Compound & Case & Functional & Remark & Energy of the activated complex relative to the reactant in the gas phase [eV] \\
\hline
the reaction HI* → H* + I* on Mo(110) precovered with 2.3 acac per nm² & 1.75 nm² cell, acac: acetylacetonate & optB88-vdW//rev-vdW-DF2 & the same calculation in rev-vdW-DF2 missed its lab check on clean surfaces' barriers; the layer has a lower arrangement that the search missed; any barrier to entering the layer is left out; the saddle is mainly another motion than the bond's breaking & 0.07 \\